{"formula": "Nb-Mo compound NbMo2", "sg": "P-3m1", "case": "shear strain of +3% between the [1-100] and [0001] directions", "xc": "PET-OMat-S (machine-learned potential)", "energy relative to the unstrained cell [meV/atom]": 4.634, "shear stress [GPa]": 2.995}
{"formula": "Sc2O2S (scandium oxysulfide)", "sg": "P63/mmc", "xc": "rSCAN", "calculated smallest direct gap [eV]": 3.147}
{"formula": "Zr2NSe", "sg": "R-3m", "xc": "PW91", "calculated band gap [eV]": 0.0}
{"formula": "SnSiO4", "sg": "Cmmm", "xc": "GW (G0W0@PBE)", "calculated smallest direct gap [eV]": 4.137}